formula & space group & case & experimental value & functional & theoretical bandgap [eV] \\
\hline
ilmenite CdSnO3 & R-3 & -0.5% biaxial strain in the (0001) plane & unstrained CdSnO3 (ilmenite, R-3): band gap = 3.07 eV & HSE06@PBE & 2.7 \\
tungsten titanium molybdenum selenide (W$_{2}$TiMoSe$_{8}$) & #25 & +2% biaxial strain in the (010) plane & - & PBE+D3(BJ) & 0.0 \\
barium mercury arsenide (BaHg$_{2}$As$_{2}$) & #139 & -1.2% uniaxial strain along [110] & - & GGA-PBEsol & 0.0 \\
Al-Sn compound Al$_{3}$Sn & #223 & - & - & r²SCAN & 0.0 \\
Mo$_{3}$S$_{4}$Se$_{2}$ & - & 2D sheet, +0.5% biaxial strain in its plane & - & GFN1-xTB (tight binding) & 1.2 \\
GeCP$_{2}$H$_{5}$I$_{3}$ & #38 & on the lattice of SnCP2H5I3 & - & r²SCAN & 1.2 \\
Pb2TeSeO6 & Pm & on the lattice of Ba2TeSeO6 & - & PBE0@PBE & 4.3 \\
InGa2P3 & I-4m2 & - & - & GGA-PBE & 1.3 \\
VMnP & P4/nmm & +1% biaxial strain in the (110) plane & - & GGA-PBE & 0.0 \\
Sn$_{2}$SSe & #227 & - & - & WC & 0.0 \\
Sn$_{2}$TiSiO$_{8}$ & #119 & - & - & PBE+U & 1.9 \\
OsPAs & #31 & at 4 GPa & - & HSEsol & 1.4 \\